Simulation summary

| formula | symmetry | method | incompressibility [GPa] |
|---|---|---|---|
| La$_2$MgZn$_4$Al$_3$ | #115 | r2SCAN meta-GGA | 70 |
| YInSeS | #160 | r2SCAN+rVV10 | 36 |